Calculated properties

| Formula | Case | Method | Remark | Initial-state contribution to the O 1s binding energy shift from the average over O atoms in the defect-free film [eV] | Initial-state O 1s core-level binding energy shift relative to the same atom in the defect-free structure [eV] |
|---|---|---|---|---|---|
| amorphous In-Ga-Zn oxide (In:Ga:Zn = 3:2:1) | O atom (bonded to 2 In and 2 Zn; to 3 In and 2 Zn without the defect; 2.28 Å from the defect) at an O vacancy (charge +2; the missing O was bonded to 1 In, 1 Ga and 1 Zn; nearest metals Ga at 2.1 Å, Zn at 2.1 Å, In at 2.2 Å, Ga at 3.1 Å and Ga at 3.3 Å) | r²SCAN | not checked against measurements; a learned potential made the glass; without the cell's charged background, about 0.2 eV higher per unit of positive charge; with the core hole its sign may differ | 0.39 | 0.49 |
| amorphous Ga-Zn oxide (Ga:Zn = 1:1) | O atom (bonded to 2 Ga and 1 Zn; 2.49 Å from the defect) at interstitial H (charge +1; as a hydroxyl; nearest metals Zn at 2.4 Å, Ga at 2.4 Å, Zn at 2.4 Å, Ga at 2.6 Å and Zn at 3.0 Å) | r²SCAN | not checked against measurements; a learned potential made the glass; without the cell's charged background, about 0.2 eV higher per unit of positive charge; with the core hole its sign may differ | -0.08 | 0.06 |
| amorphous oxide with a metal composition of In:Ga:Zn = 4:1:1 | O atom (bonded to 4 In; 3.88 Å from the defect) at interstitial H (charge -1; as H on metal; nearest metals In at 1.9 Å, In at 2.0 Å, In at 2.7 Å, In at 2.9 Å and In at 3.5 Å) | r²SCAN | not checked against measurements; a learned potential made the glass; usually not the lowest form at this charge; without the cell's charged background, about 0.2 eV higher per unit of positive charge; with the core hole its sign may differ | 0.30 | -0.12 |
| amorphous gallium zinc oxide with an atomic Ga:Zn ratio of 1:2 | O atom (bonded to 2 Ga and 2 Zn; 3.52 Å from the defect) at an O vacancy (charge +2; the missing O was bonded to 1 Ga and 2 Zn; nearest metals Zn at 2.3 Å, Zn at 2.6 Å, Ga at 2.9 Å, Zn at 3.1 Å and Zn at 3.1 Å) | r²SCAN | not checked against measurements; a learned potential made the glass; without the cell's charged background, about 0.2 eV higher per unit of positive charge; with the core hole its sign may differ | 0.93 | 0.11 |
| amorphous oxide with a metal composition of In:Ga:Zn = 1:2:1 | O atom (of a hydroxyl; neighbours Ga at 1.87 Å (which has 4 O), Zn at 2.10 Å (5 O); H at 0.985 Å; 0.98 Å from the defect) at interstitial H (charge +1; as a hydroxyl; nearest metals Ga at 2.4 Å, Ga at 2.8 Å, Ga at 2.8 Å, Zn at 2.8 Å and Ga at 2.9 Å) | r²SCAN | not checked against measurements; a learned potential made the glass; includes a lasting rearrangement of the glass; without the cell's charged background, about 0.2 eV higher per unit of positive charge; with the core hole its sign may differ | 0.53 | 1.26 |
| amorphous indium zinc oxide with an atomic In:Zn ratio of 2:1 | O atom (bonded to 2 In and 2 Zn; 2.88 Å from the defect) at an O vacancy holding one H (charge -1; as H on metal; the missing O was bonded to 3 In; nearest metals In at 1.8 Å, In at 2.0 Å, In at 3.0 Å, In at 3.5 Å and Zn at 3.5 Å) | r²SCAN | not checked against measurements; a learned potential made the glass; it may ionize in a larger cell; metals trap two of the electrons, and in HSE06 such forms are almost never as stable as charge +1; includes a lasting rearrangement of the glass; without the cell's charged background, about 0.2 eV higher per unit of positive charge; with the core hole its sign may differ | -0.14 | -0.30 |
| amorphous indium zinc oxide with an atomic In:Zn ratio of 5:1 | O atom (bonded to 4 In; 2.52 Å from the defect) at interstitial H (charge -1; as H on metal; nearest metals In at 1.8 Å, In at 2.3 Å, In at 2.5 Å, In at 3.1 Å and In at 3.1 Å) | r²SCAN | not checked against measurements; a learned potential made the glass; usually not the lowest form at this charge; includes a lasting rearrangement of the glass; without the cell's charged background, about 0.2 eV higher per unit of positive charge; with the core hole its sign may differ | 0.09 | -0.14 |
| amorphous oxide with a metal composition of In:Ga:Zn = 1:3:6 | O atom (bonded to 1 In and 2 Zn; 3.95 Å from the defect) at two interstitial H from a split H2 (charge 0; as one H on metal and a hydroxyl; the metals nearest to either H are Zn at 1.7 Å, Zn at 1.8 Å, Ga at 2.3 Å, Zn at 2.5 Å and In at 2.7 Å) | r²SCAN | not checked against measurements; a learned potential made the glass; with the core hole its sign may differ | -0.06 | 0.10 |
| amorphous oxide with a metal composition of In:Ga:Zn = 2:3:1 | O atom (neighbours Ga at 1.82 Å (which has 4 O), In at 2.13 Å (5 O), In at 2.15 Å (6 O); 3.06 Å from the defect) at interstitial H (charge -1; as H on metal; nearest metals In at 1.9 Å, In at 2.0 Å, Ga at 2.7 Å, In at 3.1 Å and Zn at 3.2 Å) | r²SCAN | not checked against measurements; a learned potential made the glass; usually not the lowest form at this charge; includes a lasting rearrangement of the glass; without the cell's charged background, about 0.2 eV higher per unit of positive charge; with the core hole its sign may differ | -0.24 | -0.84 |
| amorphous oxide with a metal composition of In:Ga:Zn = 10:1:1 | O atom (bonded to 1 In and 2 Ga; 2.76 Å from the defect) at an O vacancy holding one H (charge +1; as H on metal; the missing O was bonded to 2 Ga and 1 Zn; nearest metals Ga at 1.8 Å, Zn at 1.9 Å, Ga at 2.8 Å, Ga at 3.2 Å and In at 3.5 Å) | r²SCAN | not checked against measurements; a learned potential made the glass; without the cell's charged background, about 0.2 eV higher per unit of positive charge; with the core hole its sign may differ | -0.20 | -0.15 |
| amorphous In-Zn oxide (In:Zn = 1:5) | O atom (bonded to 4 Zn; 3.21 Å from the defect) at interstitial H (charge +1; as a hydroxyl; nearest metals Zn at 2.2 Å, Zn at 2.3 Å, Zn at 2.4 Å, Zn at 2.5 Å and Zn at 2.6 Å) | r²SCAN | not checked against measurements; a learned potential made the glass; without the cell's charged background, about 0.2 eV higher per unit of positive charge; with the core hole its sign may differ | 0.44 | -0.11 |
| amorphous indium gallium oxide with an atomic In:Ga ratio of 2:1 | O atom (bonded to 4 In; 2.32 Å from the defect) at an O vacancy (charge +2; the missing O was bonded to 4 In; nearest metals In at 2.2 Å, In at 2.4 Å, In at 2.6 Å, In at 2.7 Å and In at 3.5 Å) | r²SCAN | not checked against measurements; a learned potential made the glass; without the cell's charged background, about 0.2 eV higher per unit of positive charge; with the core hole its sign may differ | 0.50 | 0.73 |